Ta4Pt5Ge5 in I-4 by DFT-r2SCAN -> average net Bader charge per Ta atom 1.67 e, average net Bader charge per Pt atom -1.48 e, average net Bader charge per Ge atom 0.15 e
monoclinic Rb3CeNd2Se6 in C2/m by r2SCAN+rVV10 -> Ce local moment (Nd 4f moments not included) 1.01 Bohr magnetons